DFT results

DFT-LDA gives a (100) surface slab of CrCo<sub>5</sub> (about 7 Å thick ({110} on the underlying cubic axes)) (remark: doubtful) a vacuum work function of 4.5 eV.
rev-vdW-DF2 predicts that a (110) surface slab of YPd<sub>2</sub>Sn (about 7 Å thick) has a vacuum work function of 3.7 eV.
r²SCAN+SOC predicts that the (110) facet of MgHfZrPd (P4mm) (13.8 Å film) has a vacuum work function of 3.9 eV.
DFT (PBEsol) gives the (101) facet of Nb<sub>3</sub>IrPt<sub>2</sub> (P4/mmm) (5.5 Å film) a vacuum work function of 4.6 eV.
HSE06 hybrid DFT predicts that the (100) facet of Ba<sub>2</sub>RhPdGa (P4/nmm) (8.9 Å film) has a vacuum work function of 2.6 eV.
r²SCAN+SOC predicts that the (11-20) facet of MgYbGa<sub>4</sub> (P-6m2) (10.9 Å film) has a vacuum work function of 4.1 eV.
HSE06 hybrid DFT gives a (11-20) film of LaYO2 (about 13 Å thick (on the ordered crystal's own axes)) a vacuum work function of 2.3 eV.
DFT (PBEsol) gives a (110) film of Mg3RhCu2 (about 9 Å thick) a vacuum work function of 4.0 eV.
DFT (PBEsol) gives the (001) facet of Ti<sub>5</sub>VIr<sub>6</sub> (Immm) (18.2 Å film) a vacuum work function of 4.6 eV.
DFT-LDA gives the (100) surface of CoSn2 (I4/mcm) (6.3 Å film) a vacuum work function of 4.4 eV.
DFT (PBEsol) gives the (10-10) surface of Mg3Y3Pt2Al (P-62m) (19.3 Å film) a vacuum work function of 3.3 eV.
HSE06 hybrid DFT predicts that a (10-10) film of Mg3Ir2PdIn3 (about 13 Å thick (on the ordered crystal's own axes), with Hg for the outermost In) has a vacuum work function of 4.1 eV.
r2SCAN meta-GGA predicts that the (001) facet of RuCoSi<sub>2</sub> (P2<sub>1</sub>) (9.2 Å film) (remark: doubtful) has a vacuum work function of 4.5 eV.
r2SCAN meta-GGA predicts that the (010) facet of MnBSi (P2<sub>1</sub>/m) (7.1 Å film) (remark: doubtful) has a vacuum work function of 4.6 eV.
DFT (PBEsol) predicts that the (10-10) facet of Hf<sub>2</sub>AlB<sub>6</sub> (P6/mmm) (18.5 Å film) has a vacuum work function of 4.4 eV.
r²SCAN+rVV10 predicts that the (110) facet of HfCoNiGa (F-43m) (8.5 Å film) has a vacuum work function of 4.3 eV.
HSE06 hybrid DFT gives the (11-20) facet of Ni<sub>3</sub>Cu<sub>2</sub>Ga (P-3m1) (7.9 Å film) (remark: doubtful) a vacuum work function of 4.7 eV.
DFT-LDA predicts that the (010) surface of Pt4Pd3 (Immm) (9.8 Å film) has a vacuum work function of 5.7 eV.
BEEF-vdW predicts that the (100) facet of ScGaAl (Pnma) (9.9 Å film) has a vacuum work function of 3.1 eV.
r2SCAN meta-GGA gives the (100) surface of MoRu2Ni (Imm2) (6.8 Å film) a vacuum work function of 4.4 eV.
DFT (PBEsol) gives the (11-20) surface of Ag4CuIn (P3m1) (7.3 Å film) a vacuum work function of 4.3 eV.
r²SCAN+rVV10 gives the (101) facet of SrNi<sub>2</sub>Ga<sub>2</sub> (I4/mmm) (11.5 Å film) a vacuum work function of 4.3 eV.
HSE06 hybrid DFT predicts that the (001) facet of Pd<sub>3</sub>AsSe (C2/m) (12.8 Å film) has a vacuum work function of 4.9 eV.
HSE06 hybrid DFT predicts that the (110) facet of Nb<sub>4</sub>VC<sub>5</sub> (C2/m) (8.8 Å film) has a vacuum work function of 3.4 eV.
DFT-LDA predicts that the (100) surface of UIr2Ge2 (P4/nmm) (4.1 Å film) (remark: not the ground state) has a vacuum work function of 3.9 eV.
r2SCAN meta-GGA predicts that the (001) facet of NbCuTe<sub>2</sub> (P2<sub>1</sub>/m) (6.9 Å film) has a vacuum work function of 4.3 eV.
TASK predicts that a neutral S-on-Sb antisite (site 3 of 4) in a sheet of Sb4STe5 (20-atom cell) (remark: doubtful) has a vacuum work function of 4.9 eV.
HSE06 hybrid DFT gives the (110) facet of PtPd<sub>4</sub>Cu<sub>4</sub> (I4/mmm) (11.4 Å film) a vacuum work function of 4.9 eV.
optPBE-vdW predicts that the (11-20) facet of Pt<sub>3</sub>Cu (R-3m) (6.8 Å film) has a vacuum work function of 5.1 eV.
DFT (PBEsol) gives the (100) facet of Nb<sub>2</sub>Se (C2/m) (13.9 Å film) a vacuum work function of 4.0 eV.
DFT (PBEsol) predicts that the (10-10) facet of ZrTiGe (P-62m) (18.3 Å film) has a vacuum work function of 3.7 eV.
vdW-DF2 predicts that the (100) surface of BaCuBiAs (P4/nmm) (4.4 Å film) (remark: doubtful) has a vacuum work function of 4.3 eV.